First-principles data

With r2SCAN, we obtain for BeAs in P2$_{1}$/m, #11 a density of 4.26 g/cc, an energy above the convex hull of competing phases of 3 meV per atom and a cohesive energy (E$_{coh}$) of 3.53 eV per atom. Calculations on Zn12Sb2S15 in Cm with r2SCAN+rVV10 yield a density of 4.12 g/cc, an energy above the convex hull of competing phases of 37 meV per atom and a cohesive energy (E$_{coh}$) of 3.30 eV per atom. Calculations on Sr(ClO$_{2}$)(IO$_{3}$) in Cm, #8 with r2SCAN yield a density of 3.93 g/cc, an energy above the convex hull of competing phases of 198 meV per atom and a cohesive energy (E$_{coh}$) of 3.30 eV per atom. Calculations on AlGeTe in R-3m with r2SCAN+rVV10 yield a density of 4.47 g/cc, an energy above the convex hull of competing phases of -34 meV per atom and a cohesive energy (E$_{coh}$) of 3.77 eV per atom. With r2SCAN, we obtain for CuZn2InSe4 in I-4 a density of 5.49 g/cc, an energy above the convex hull of competing phases of 5 meV per atom and a cohesive energy (E$_{coh}$) of 3.12 eV per atom. With r2SCAN+rVV10, we obtain for Sc2CBr2 in R-3m a density of 4.38 g/cc, an energy above the convex hull of competing phases of -56 meV per atom and a cohesive energy (E$_{coh}$) of 5.35 eV per atom. Calculations on Lu$_{2}$ZnO$_{2}$I$_{4}$ in P$\bar{4}$m2, #115 with r2SCAN yield a density of 6.32 g/cc, an energy above the convex hull of competing phases of 27 meV per atom and a cohesive energy (E$_{coh}$) of 4.47 eV per atom. With r2SCAN, we obtain for Na$_{2}$Au$_{8}$InAl$_{7}$ in P1, #1 a density of 8.43 g/cc, an energy above the convex hull of competing phases of 27 meV per atom, a cohesive energy (E$_{coh}$) of 3.60 eV per atom and a DOS(E$_{F}$) of 0.20 per eV per atom.